Calculated properties

[r2SCAN+rVV10] vitreous Ta₂O₅, reaction Ta-O + H2S → Ta-SH + H-O of one molecule with one Ta-O bond, prior to gas exposure, at one typical 1.9 Å bond between the Ta to be attacked (bound to 6 O) and the leaving O (bound to 2 Ta, bond angle 141°) (remark: a learned potential made the glass): Bader charge of the attacked Ta = 2.90 e, Bader charge of the leaving O = -1.15 e